First-principles data

Compound, Space group, Functional, Largest persistent d-electron local moment in the paramagnet [μB], Maximum instantaneous local moment of a d shell [μB]
TiTaCo4Pt2, No. 25, PBEsol+DMFT, 0.502, 1.597